Relaxed structures from a DFT study of BOC(CF3)(CHC(CF3)(O)) adsorbed on Ir(100)

They can include metastable forms and reference structures, such as a clean host or a free molecule. Learned potentials proposed many of the starting structures, and made any amorphous part.

A slab (BC5F6HIr125O2), relaxed in rev-vdW-DF2 with the first 75 atoms held:
140
Lattice="13.643 0 0 0 13.643 0 0 0 25" pbc="T T F"
Ir 0 0 6
Ir 2.729 0 6
Ir 5.457 0 6
Ir 8.186 0 6
Ir 10.914 0 6
Ir 0 2.729 6
Ir 2.729 2.729 6
Ir 5.457 2.729 6
Ir 8.186 2.729 6
Ir 10.914 2.729 6
Ir 0 5.457 6
Ir 2.729 5.457 6
Ir 5.457 5.457 6
Ir 8.186 5.457 6
Ir 10.914 5.457 6
Ir 0 8.186 6
Ir 2.729 8.186 6
Ir 5.457 8.186 6
Ir 8.186 8.186 6
Ir 10.914 8.186 6
Ir 0 10.914 6
Ir 2.729 10.914 6
Ir 5.457 10.914 6
Ir 8.186 10.914 6
Ir 10.914 10.914 6
Ir 1.364 1.364 7.929
Ir 4.093 1.364 7.929
Ir 6.822 1.364 7.929
Ir 9.55 1.364 7.929
Ir 12.279 1.364 7.929
Ir 1.364 4.093 7.929
Ir 4.093 4.093 7.929
Ir 6.822 4.093 7.929
Ir 9.55 4.093 7.929
Ir 12.279 4.093 7.929
Ir 1.364 6.822 7.929
Ir 4.093 6.822 7.929
Ir 6.822 6.822 7.929
Ir 9.55 6.822 7.929
Ir 12.279 6.822 7.929
Ir 1.364 9.55 7.929
Ir 4.093 9.55 7.929
Ir 6.822 9.55 7.929
Ir 9.55 9.55 7.929
Ir 12.279 9.55 7.929
Ir 1.364 12.279 7.929
Ir 4.093 12.279 7.929
Ir 6.822 12.279 7.929
Ir 9.55 12.279 7.929
Ir 12.279 12.279 7.929
Ir 0 0 9.859
Ir 2.729 0 9.859
Ir 5.457 0 9.859
Ir 8.186 0 9.859
Ir 10.914 0 9.859
Ir 0 2.729 9.859
Ir 2.729 2.729 9.859
Ir 5.457 2.729 9.859
Ir 8.186 2.729 9.859
Ir 10.914 2.729 9.859
Ir 0 5.457 9.859
Ir 2.729 5.457 9.859
Ir 5.457 5.457 9.859
Ir 8.186 5.457 9.859
Ir 10.914 5.457 9.859
Ir 0 8.186 9.859
Ir 2.729 8.186 9.859
Ir 5.457 8.186 9.859
Ir 8.186 8.186 9.859
Ir 10.914 8.186 9.859
Ir 0 10.914 9.859
Ir 2.729 10.914 9.859
Ir 5.457 10.914 9.859
Ir 8.186 10.914 9.859
Ir 10.914 10.914 9.859
Ir 6.811 1.349 11.827
Ir 1.359 1.367 11.812
Ir 4.094 1.376 11.81
Ir 9.55 1.368 11.803
Ir 12.278 1.365 11.808
Ir 1.362 4.098 11.805
Ir 4.09 4.101 11.807
Ir 6.829 4.093 11.8
Ir 9.554 4.095 11.807
Ir 12.277 4.094 11.809
Ir 1.349 6.811 11.794
Ir 4.09 6.823 11.801
Ir 6.842 6.806 11.784
Ir 9.554 6.823 11.809
Ir 12.279 6.825 11.81
Ir 12.281 9.55 11.813
Ir 1.366 9.553 11.826
Ir 4.091 9.563 11.8
Ir 6.818 9.558 11.825
Ir 9.547 9.551 11.811
Ir 1.357 12.27 11.816
Ir 4.098 12.281 11.809
Ir 9.545 12.276 11.807
Ir 12.278 12.278 11.808
Ir 6.806 12.286 11.852
Ir 2.713 0.009 13.649
Ir 8.215 0.006 13.634
Ir 10.914 -0.001 13.627
Ir 13.632 0.002 13.628
Ir -0.001 2.732 13.626
Ir 2.726 2.748 13.625
Ir 8.19 2.732 13.628
Ir 10.914 2.73 13.627
Ir 5.467 2.769 13.618
Ir 0.001 5.46 13.628
Ir 2.724 5.467 13.624
Ir 5.463 5.466 13.619
Ir 8.185 5.459 13.626
Ir 10.916 5.459 13.628
Ir 0.005 8.183 13.628
Ir 5.468 8.166 13.644
Ir 8.184 8.181 13.623
Ir 10.915 8.185 13.63
Ir 8.198 10.911 13.639
Ir 10.913 10.915 13.631
Ir 13.63 10.913 13.635
Ir 5.48 0.037 13.694
Ir 2.726 8.182 13.664
Ir 2.746 10.957 13.744
Ir 5.455 10.893 13.768
B 4.079 9.256 14.866
O 4.798 0.18 15.568
C 3.523 13.318 15.604
C 3.455 11.814 15.671
C 4.745 11.02 15.818
O 4.296 9.682 16.149
H 2.678 11.456 16.364
F 2.721 1.722 16.576
F 6.628 12.363 16.644
C 2.723 0.377 16.719
F 1.434 13.599 16.751
C 5.82 11.321 16.898
F 6.618 10.24 17.05
F 3.266 0.106 17.928
F 5.204 11.55 18.084

A slab (BC5F6HIr125O2), relaxed in rev-vdW-DF2 with the first 75 atoms held:
140
Lattice="13.643 0 0 0 13.643 0 0 0 25" pbc="T T F"
Ir 0 0 6
Ir 2.729 0 6
Ir 5.457 0 6
Ir 8.186 0 6
Ir 10.914 0 6
Ir 0 2.729 6
Ir 2.729 2.729 6
Ir 5.457 2.729 6
Ir 8.186 2.729 6
Ir 10.914 2.729 6
Ir 0 5.457 6
Ir 2.729 5.457 6
Ir 5.457 5.457 6
Ir 8.186 5.457 6
Ir 10.914 5.457 6
Ir 0 8.186 6
Ir 2.729 8.186 6
Ir 5.457 8.186 6
Ir 8.186 8.186 6
Ir 10.914 8.186 6
Ir 0 10.914 6
Ir 2.729 10.914 6
Ir 5.457 10.914 6
Ir 8.186 10.914 6
Ir 10.914 10.914 6
Ir 1.364 1.364 7.929
Ir 4.093 1.364 7.929
Ir 6.822 1.364 7.929
Ir 9.55 1.364 7.929
Ir 12.279 1.364 7.929
Ir 1.364 4.093 7.929
Ir 4.093 4.093 7.929
Ir 6.822 4.093 7.929
Ir 9.55 4.093 7.929
Ir 12.279 4.093 7.929
Ir 1.364 6.822 7.929
Ir 4.093 6.822 7.929
Ir 6.822 6.822 7.929
Ir 9.55 6.822 7.929
Ir 12.279 6.822 7.929
Ir 1.364 9.55 7.929
Ir 4.093 9.55 7.929
Ir 6.822 9.55 7.929
Ir 9.55 9.55 7.929
Ir 12.279 9.55 7.929
Ir 1.364 12.279 7.929
Ir 4.093 12.279 7.929
Ir 6.822 12.279 7.929
Ir 9.55 12.279 7.929
Ir 12.279 12.279 7.929
Ir 0 0 9.859
Ir 2.729 0 9.859
Ir 5.457 0 9.859
Ir 8.186 0 9.859
Ir 10.914 0 9.859
Ir 0 2.729 9.859
Ir 2.729 2.729 9.859
Ir 5.457 2.729 9.859
Ir 8.186 2.729 9.859
Ir 10.914 2.729 9.859
Ir 0 5.457 9.859
Ir 2.729 5.457 9.859
Ir 5.457 5.457 9.859
Ir 8.186 5.457 9.859
Ir 10.914 5.457 9.859
Ir 0 8.186 9.859
Ir 2.729 8.186 9.859
Ir 5.457 8.186 9.859
Ir 8.186 8.186 9.859
Ir 10.914 8.186 9.859
Ir 0 10.914 9.859
Ir 2.729 10.914 9.859
Ir 5.457 10.914 9.859
Ir 8.186 10.914 9.859
Ir 10.914 10.914 9.859
Ir 1.36 1.354 11.81
Ir 4.094 1.369 11.804
Ir 6.829 1.368 11.802
Ir 9.553 1.367 11.81
Ir 12.283 1.358 11.814
Ir 1.358 4.083 11.799
Ir 4.093 4.092 11.803
Ir 6.824 4.095 11.801
Ir 9.548 4.095 11.809
Ir 12.274 4.089 11.803
Ir 1.364 6.818 11.816
Ir 4.089 6.835 11.846
Ir 6.811 6.832 11.819
Ir 9.544 6.824 11.809
Ir 12.264 6.812 11.798
Ir 1.38 9.532 11.798
Ir 6.815 9.549 11.811
Ir 4.09 9.555 11.811
Ir 9.552 9.553 11.807
Ir 12.273 9.552 11.805
Ir 1.387 12.25 11.836
Ir 4.104 12.301 11.791
Ir 6.815 12.279 11.811
Ir 9.556 12.284 11.804
Ir 12.277 12.286 11.803
Ir 2.736 -0.001 13.624
Ir 5.464 0.025 13.62
Ir 8.189 0.004 13.627
Ir 10.916 -0.001 13.629
Ir 0 2.725 13.628
Ir 2.728 2.719 13.623
Ir 5.458 2.736 13.626
Ir 8.184 2.733 13.626
Ir 10.916 2.73 13.627
Ir 2.72 5.404 13.62
Ir 5.462 5.448 13.628
Ir 13.63 5.444 13.618
Ir 8.177 5.462 13.627
Ir 10.91 5.458 13.627
Ir 8.186 8.187 13.631
Ir 10.9 8.182 13.623
Ir 13.598 8.191 13.639
Ir 8.208 10.926 13.617
Ir 10.919 10.917 13.626
Ir 5.524 10.966 13.649
Ir 0.003 13.635 13.629
Ir 5.457 8.245 13.728
Ir 2.703 10.913 13.726
Ir 13.642 10.897 13.677
Ir 2.608 8.053 13.872
B 1.306 9.662 14.858
O 4.309 10.535 15.29
C 4.771 9.242 15.563
C 3.786 8.171 15.76
C 2.362 8.222 15.988
H 4.244 7.234 16.091
O 1.637 9.405 16.2
F 6.751 10.229 16.535
F 2.385 5.918 16.677
F 0.451 6.941 16.658
C 5.786 9.31 16.724
C 1.77 7.112 16.864
F 6.381 8.109 16.921
F 5.135 9.635 17.868
F 1.942 7.456 18.161

A slab (BC5F6HIr125O2), relaxed in rev-vdW-DF2 with the first 75 atoms held:
140
Lattice="13.643 0 0 0 13.643 0 0 0 25" pbc="T T F"
Ir 0 0 6
Ir 2.729 0 6
Ir 5.457 0 6
Ir 8.186 0 6
Ir 10.914 0 6
Ir 0 2.729 6
Ir 2.729 2.729 6
Ir 5.457 2.729 6
Ir 8.186 2.729 6
Ir 10.914 2.729 6
Ir 0 5.457 6
Ir 2.729 5.457 6
Ir 5.457 5.457 6
Ir 8.186 5.457 6
Ir 10.914 5.457 6
Ir 0 8.186 6
Ir 2.729 8.186 6
Ir 5.457 8.186 6
Ir 8.186 8.186 6
Ir 10.914 8.186 6
Ir 0 10.914 6
Ir 2.729 10.914 6
Ir 5.457 10.914 6
Ir 8.186 10.914 6
Ir 10.914 10.914 6
Ir 1.364 1.364 7.929
Ir 4.093 1.364 7.929
Ir 6.822 1.364 7.929
Ir 9.55 1.364 7.929
Ir 12.279 1.364 7.929
Ir 1.364 4.093 7.929
Ir 4.093 4.093 7.929
Ir 6.822 4.093 7.929
Ir 9.55 4.093 7.929
Ir 12.279 4.093 7.929
Ir 1.364 6.822 7.929
Ir 4.093 6.822 7.929
Ir 6.822 6.822 7.929
Ir 9.55 6.822 7.929
Ir 12.279 6.822 7.929
Ir 1.364 9.55 7.929
Ir 4.093 9.55 7.929
Ir 6.822 9.55 7.929
Ir 9.55 9.55 7.929
Ir 12.279 9.55 7.929
Ir 1.364 12.279 7.929
Ir 4.093 12.279 7.929
Ir 6.822 12.279 7.929
Ir 9.55 12.279 7.929
Ir 12.279 12.279 7.929
Ir 0 0 9.859
Ir 2.729 0 9.859
Ir 5.457 0 9.859
Ir 8.186 0 9.859
Ir 10.914 0 9.859
Ir 0 2.729 9.859
Ir 2.729 2.729 9.859
Ir 5.457 2.729 9.859
Ir 8.186 2.729 9.859
Ir 10.914 2.729 9.859
Ir 0 5.457 9.859
Ir 2.729 5.457 9.859
Ir 5.457 5.457 9.859
Ir 8.186 5.457 9.859
Ir 10.914 5.457 9.859
Ir 0 8.186 9.859
Ir 2.729 8.186 9.859
Ir 5.457 8.186 9.859
Ir 8.186 8.186 9.859
Ir 10.914 8.186 9.859
Ir 0 10.914 9.859
Ir 2.729 10.914 9.859
Ir 5.457 10.914 9.859
Ir 8.186 10.914 9.859
Ir 10.914 10.914 9.859
Ir 1.387 1.384 11.842
Ir 4.075 1.376 11.831
Ir 6.825 1.358 11.798
Ir 9.556 1.356 11.802
Ir 12.284 1.361 11.803
Ir 1.372 4.098 11.825
Ir 4.092 4.089 11.813
Ir 6.827 4.093 11.809
Ir 9.559 4.088 11.799
Ir 12.276 4.093 11.803
Ir 1.37 6.821 11.816
Ir 4.09 6.822 11.824
Ir 6.816 6.816 11.78
Ir 9.546 6.826 11.818
Ir 12.275 6.826 11.808
Ir 6.827 9.548 11.809
Ir 9.551 9.549 11.816
Ir 12.272 9.549 11.812
Ir 1.356 9.556 11.8
Ir 4.082 9.565 11.789
Ir 1.361 12.286 11.807
Ir 4.093 12.28 11.805
Ir 6.827 12.273 11.809
Ir 9.549 12.273 11.816
Ir 12.277 12.277 11.808
Ir -0.001 -0.001 13.629
Ir 8.186 -0.001 13.629
Ir 10.917 0 13.628
Ir 5.499 2.691 13.609
Ir 8.205 2.719 13.617
Ir 10.915 2.728 13.625
Ir 13.618 2.726 13.626
Ir 8.2 5.463 13.647
Ir 10.917 5.457 13.624
Ir 13.622 5.464 13.623
Ir 2.724 8.216 13.615
Ir 5.458 8.203 13.643
Ir 10.912 8.184 13.634
Ir 13.641 8.193 13.627
Ir -0.001 10.915 13.627
Ir 2.727 10.914 13.624
Ir 5.454 10.91 13.621
Ir 8.185 10.907 13.632
Ir 10.913 10.913 13.63
Ir 2.732 13.62 13.638
Ir 5.461 13.629 13.623
Ir 2.74 2.723 13.728
Ir 2.692 5.491 13.723
Ir 8.155 8.159 13.702
Ir 5.506 5.405 13.762
B 6.788 6.876 14.859
O 3.026 3.374 15.631
C 2.937 4.725 15.712
C 4.115 5.628 15.716
C 5.557 5.37 15.847
H 3.862 6.657 15.989
O 6.353 6.526 16.154
F 5.55 3.028 16.465
F 0.697 4.511 16.555
F 7.423 4.125 16.66
C 6.083 4.239 16.743
C 1.88 5.125 16.765
F 1.659 6.46 16.802
F 5.771 4.532 18.026
F 2.32 4.751 17.99

A slab (BC5F6HIr125O2), relaxed in rev-vdW-DF2 with the first 75 atoms held:
140
Lattice="13.643 0 0 0 13.643 0 0 0 25" pbc="T T F"
Ir 0 0 6
Ir 2.729 0 6
Ir 5.457 0 6
Ir 8.186 0 6
Ir 10.914 0 6
Ir 0 2.729 6
Ir 2.729 2.729 6
Ir 5.457 2.729 6
Ir 8.186 2.729 6
Ir 10.914 2.729 6
Ir 0 5.457 6
Ir 2.729 5.457 6
Ir 5.457 5.457 6
Ir 8.186 5.457 6
Ir 10.914 5.457 6
Ir 0 8.186 6
Ir 2.729 8.186 6
Ir 5.457 8.186 6
Ir 8.186 8.186 6
Ir 10.914 8.186 6
Ir 0 10.914 6
Ir 2.729 10.914 6
Ir 5.457 10.914 6
Ir 8.186 10.914 6
Ir 10.914 10.914 6
Ir 1.364 1.364 7.929
Ir 4.093 1.364 7.929
Ir 6.822 1.364 7.929
Ir 9.55 1.364 7.929
Ir 12.279 1.364 7.929
Ir 1.364 4.093 7.929
Ir 4.093 4.093 7.929
Ir 6.822 4.093 7.929
Ir 9.55 4.093 7.929
Ir 12.279 4.093 7.929
Ir 1.364 6.822 7.929
Ir 4.093 6.822 7.929
Ir 6.822 6.822 7.929
Ir 9.55 6.822 7.929
Ir 12.279 6.822 7.929
Ir 1.364 9.55 7.929
Ir 4.093 9.55 7.929
Ir 6.822 9.55 7.929
Ir 9.55 9.55 7.929
Ir 12.279 9.55 7.929
Ir 1.364 12.279 7.929
Ir 4.093 12.279 7.929
Ir 6.822 12.279 7.929
Ir 9.55 12.279 7.929
Ir 12.279 12.279 7.929
Ir 0 0 9.859
Ir 2.729 0 9.859
Ir 5.457 0 9.859
Ir 8.186 0 9.859
Ir 10.914 0 9.859
Ir 0 2.729 9.859
Ir 2.729 2.729 9.859
Ir 5.457 2.729 9.859
Ir 8.186 2.729 9.859
Ir 10.914 2.729 9.859
Ir 0 5.457 9.859
Ir 2.729 5.457 9.859
Ir 5.457 5.457 9.859
Ir 8.186 5.457 9.859
Ir 10.914 5.457 9.859
Ir 0 8.186 9.859
Ir 2.729 8.186 9.859
Ir 5.457 8.186 9.859
Ir 8.186 8.186 9.859
Ir 10.914 8.186 9.859
Ir 0 10.914 9.859
Ir 2.729 10.914 9.859
Ir 5.457 10.914 9.859
Ir 8.186 10.914 9.859
Ir 10.914 10.914 9.859
Ir 1.379 1.351 11.812
Ir 4.09 1.371 11.82
Ir 6.83 1.366 11.81
Ir 9.551 1.364 11.815
Ir 12.285 1.372 11.815
Ir 1.362 4.089 11.806
Ir 6.822 4.094 11.81
Ir 9.551 4.095 11.815
Ir 12.282 4.09 11.788
Ir 1.372 6.834 11.802
Ir 4.087 6.808 11.827
Ir 6.819 6.821 11.807
Ir 9.542 6.828 11.805
Ir 12.264 6.826 11.806
Ir 4.095 9.545 11.805
Ir 1.365 9.554 11.801
Ir 6.821 9.55 11.809
Ir 9.546 9.552 11.808
Ir 12.274 9.555 11.803
Ir 1.367 12.274 11.801
Ir 4.104 12.277 11.798
Ir 6.825 12.279 11.809
Ir 9.55 12.284 11.813
Ir 12.268 12.28 11.8
Ir 4.069 4.091 11.851
Ir 8.188 0 13.631
Ir 10.916 0.002 13.632
Ir 5.491 2.725 13.63
Ir 8.191 2.729 13.631
Ir 5.478 5.465 13.64
Ir 8.184 5.462 13.629
Ir 2.731 8.199 13.625
Ir 5.457 8.182 13.629
Ir 8.183 8.186 13.628
Ir 10.908 8.191 13.623
Ir 13.634 8.216 13.608
Ir 0 10.919 13.622
Ir 2.729 10.909 13.623
Ir 5.456 10.913 13.625
Ir 8.187 10.914 13.628
Ir 10.914 10.915 13.629
Ir 2.74 13.603 13.62
Ir 5.462 13.64 13.628
Ir 13.638 13.621 13.611
Ir 13.556 2.694 13.687
Ir 10.915 2.754 13.692
Ir 10.908 5.449 13.67
Ir 2.679 5.467 13.711
Ir 13.62 5.518 13.694
Ir 2.832 2.701 13.757
B 12.324 4.099 14.853
O 1.368 2.541 15.29
C 2.174 3.555 15.678
C 1.734 4.962 15.671
C 0.258 5.313 15.752
O 12.928 4.311 16.111
H 2.352 5.588 16.329
F 0.848 7.527 16.498
C 0.006 6.481 16.719
F 12.388 6.942 16.657
F 3.51 1.897 16.791
C 3.082 3.167 16.858
F 4.156 3.985 16.925
F 2.385 3.308 18.014
F 0.229 6.061 17.988
